| compound | space group | system | theory | remark | result |
|---|---|---|---|---|---|
| Ag₂CoCu | P2/m | -0.8% biaxial strain in the (010) plane | PBEsol | - | density of states within about 0.2 eV of the Fermi level 0.927 states/eV per atom; mean Fermi velocity 2.910 10⁵ m/s; spin polarisation near the Fermi level -68.98 %; largest spin moment on one atom 1.664 μB; energy relative to the unstrained cell 1.674 meV/atom |
| CoFeNiPt | Pmmm | +3% shear strain between [010] and [100] | PBEsol | - | density of states within about 0.2 eV of the Fermi level 0.719 states/eV per atom; mean Fermi velocity 3.532 10⁵ m/s; spin polarisation near the Fermi level -44.52 %; largest spin moment on one atom 2.835 μB; energy relative to the unstrained cell 6.251 meV/atom; shear stress 5.484 GPa |
| SSeTi | R3m | - | PBE | doubtful | density of states within about 0.2 eV of the Fermi level 0.247 states/eV per atom |
| AgCuIn4 | I422 | +3% uniaxial strain along [001], other dimensions held | r2SCAN | - | density of states within about 0.2 eV of the Fermi level 0.390 states/eV per atom; uniaxial stress, positive in tension 1.863 GPa |
| MnPdPt2 | P4mm | on the lattice of MnPdCo2 | PBE | - | density of states within about 0.2 eV of the Fermi level 1.131 states/eV per atom; spin polarisation near the Fermi level -4.81 %; largest spin moment on one atom 3.314 μB |
| FeSi | P213 | on the lattice of RuSi | LAK | - | density of states within about 0.2 eV of the Fermi level 0.463 states/eV per atom; spin polarisation near the Fermi level -41.12 %; largest spin moment on one atom 2.430 μB |
| Al₅Mg₂ | I4/mmm | +1.2% uniaxial strain along [110] | PBEsol | - | density of states within about 0.2 eV of the Fermi level 0.388 states/eV per atom; energy relative to the unstrained cell 0.347 meV/atom; uniaxial stress, positive in tension 0.961 GPa |
| AuGeSc | P6₃mc | - | PBEsol | doubtful: the average over energy may be far from the value at the Fermi level itself, and can even change the other way | density of states within about 0.2 eV of the Fermi level 0.295 states/eV per atom |
| antifluorite magnesium stannide | - | on the lattice of Mg2Pb | PBE | doubtful | density of states within about 0.2 eV of the Fermi level 0.091 states/eV per atom |
| BrF₆K₂Te | Fm3̄m | - | LDA | - | density of states within about 0.2 eV of the Fermi level 0.338 states/eV per atom |
| MoTe₄V | P6̄m2 | - | vdW-DF-cx | - | density of states within about 0.2 eV of the Fermi level 0.247 states/eV per atom; spin polarisation near the Fermi level -30.14 %; largest spin moment on one atom 0.969 μB |
| BRe₃ | Cmcm | at 5 GPa | LDA | - | density of states within about 0.2 eV of the Fermi level 0.551 states/eV per atom |
| WSiC2 | P3m1 | - | LDA | - | density of states within about 0.2 eV of the Fermi level 0.396 states/eV per atom |
| C₃GePb₄ | P4̄m2 | at 6 GPa | PBEsol | - | density of states within about 0.2 eV of the Fermi level 0.153 states/eV per atom |
| AsGaInN | R3m | +2.4% biaxial strain in the (0001) plane, other dimensions held | AM05 | - | density of states within about 0.2 eV of the Fermi level 0.276 states/eV per atom |
| Co₂IrTa | P4/mmm | +1.12% shear strain between [110] and [001] | PBE | - | density of states within about 0.2 eV of the Fermi level 0.820 states/eV per atom; mean Fermi velocity 2.989 10⁵ m/s; energy relative to the unstrained cell 0.978 meV/atom; shear stress 2.124 GPa |
| germanium monoselenide (GeSe) | F4̄3m | - | LDA | - | density of states within about 0.2 eV of the Fermi level 0.221 states/eV per atom; mean Fermi velocity 3.828 10⁵ m/s; energy relative to the Pnma structure 362.9 meV/atom |
| C54 titanium disilicide | - | - | PBEsol | - | density of states within about 0.2 eV of the Fermi level 0.378 states/eV per atom |
| MoN₅Nb₄ | R3̄m | at 20 GPa | r2SCAN | doubtful | density of states within about 0.2 eV of the Fermi level 0.452 states/eV per atom |
| TaTiSi4 | F222 | - | PBE | - | density of states within about 0.2 eV of the Fermi level 0.262 states/eV per atom |
| C₂SbV | P6₃mc | - | PBE | - | density of states within about 0.2 eV of the Fermi level 0.590 states/eV per atom |
| AgAsO₂ | P4mm | - | LDA | doubtful | density of states within about 0.2 eV of the Fermi level 0.132 states/eV per atom |
| Co₂Fe₃Ni | P4/mmm | -2.4% biaxial strain in the (001) plane | r2SCAN | - | density of states within about 0.2 eV of the Fermi level 0.826 states/eV per atom; spin polarisation near the Fermi level -66.18 %; largest spin moment on one atom 3.017 μB |
| Fe2Mn2PdNi | Cm | on the lattice of Fe2Pt2PdNi | LDA | doubtful | density of states within about 0.2 eV of the Fermi level 1.665 states/eV per atom; spin polarisation near the Fermi level 9.11 %; largest spin moment on one atom 2.616 μB |
| L12 Fe₃Ni | - | +1% uniaxial strain along [001] | WC | - | density of states within about 0.2 eV of the Fermi level 1.425 states/eV per atom; mean Fermi velocity 2.563 10⁵ m/s; spin polarisation near the Fermi level 20.98 %; largest spin moment on one atom 1.790 μB |
| GeSn | I4̄m2 | - | PBEsol | - | density of states within about 0.2 eV of the Fermi level 0.427 states/eV per atom; mean Fermi velocity 12.42 10⁵ m/s |
| Ti2MoN3 | P-3m1 | - | PBEsol | - | density of states within about 0.2 eV of the Fermi level 0.506 states/eV per atom |
| SrCdRuO4 | I4mm | - | r2SCAN | - | density of states within about 0.2 eV of the Fermi level 0.222 states/eV per atom; spin polarisation near the Fermi level -35.31 %; largest spin moment on one atom 1.031 μB |
| Ag₆CS | P6̄m2 | on the lattice of Na6CS | PBE | - | density of states within about 0.2 eV of the Fermi level 0.313 states/eV per atom |
| BC₂Hf₂Zr | P3m1 | - | PBE | - | density of states within about 0.2 eV of the Fermi level 0.243 states/eV per atom |
| FeNi₄Pd₂Pt | Pmm2 | +0.5% biaxial strain in the (010) plane | PBEsol | - | density of states within about 0.2 eV of the Fermi level 1.128 states/eV per atom; spin polarisation near the Fermi level -53.20 %; largest spin moment on one atom 2.916 μB; energy relative to the unstrained cell 0.507 meV/atom; mean in-plane stress, positive in tension 1.280 GPa |
| GdHgMgPt | F4̄3m | - | PBEsol+U | - | density of states within about 0.2 eV of the Fermi level 0.565 states/eV per atom; mean Fermi velocity 6.937 10⁵ m/s; spin polarisation near the Fermi level 1.57 %; largest spin moment on one atom 7.080 μB |